{"compound": "Ge₃Bi₂Te₆", "space_group": "R3m, rhombohedral", "system": "uniaxially strained by +0.75% along [112̄0]", "experiment": "unstrained Ge3Bi2Te6 (R-3m): band gap 0.24 eV (0 K)", "method": "r2SCAN+rVV10", "calculated band gap E_g [eV]": 0.00}
{"compound": "ScHfZr₂N₄", "space_group": "P2/m, monoclinic", "method": "PBEsol", "calculated band gap E_g [eV]": 0.00}
{"compound": "Rh₂Cu₃Pt₃", "space_group": "C222, orthorhombic", "method": "r2SCAN", "calculated band gap E_g [eV]": 0.00}
{"compound": "Ga₃Sc₅N₇P", "space_group": "P3m1, trigonal", "method": "revPBE0", "calculated band gap E_g [eV]": 1.36}
{"compound": "NbCo₄Al₃", "space_group": "P4/mmm, tetragonal", "method": "HISS", "calculated band gap E_g [eV]": 0.00}
{"compound": "Sr₃GeO", "space_group": "Pnma, orthorhombic", "system": "uniaxially strained by +1.2% along [010]", "method": "evGW0@r2SCAN", "remark": "doubtful: the k-mesh, or the interpolation on it, may be too coarse", "calculated band gap E_g [eV]": 0.78}
{"compound": "ScAl2Ga2N5", "space_group": "I-4m2", "system": "-1% biaxial strain in the (001) plane", "method": "mTASK", "calculated band gap E_g [eV]": 3.70}
{"compound": "NbB2", "space_group": "P63/mmc", "experiment": "NbB2 (AlB2 type, P6/mmm): band gap 0 eV (a metal, no gap)", "method": "HSE06", "calculated band gap E_g [eV]": 0.00}
{"compound": "PdGeS4", "space_group": "P2/m", "system": "on the lattice of PdGeSe4", "method": "HSE06+D3(BJ)", "calculated band gap E_g [eV]": 1.01}
{"compound": "SnGe3Se2Te2", "space_group": "R3m", "system": "-0.75% uniaxial strain along [1-100]", "method": "HSE06", "calculated band gap E_g [eV]": 0.57}
{"compound": "Gd2AgZn", "space_group": "P4/mmm", "system": "+2% biaxial strain in the (001) plane, other dimensions held", "method": "HSE06", "calculated band gap E_g [eV]": 0.00}
{"compound": "KFeO₆Cl", "space_group": "P312, trigonal", "system": "pressurized to 5 GPa", "method": "MS2", "calculated band gap E_g [eV]": 1.06}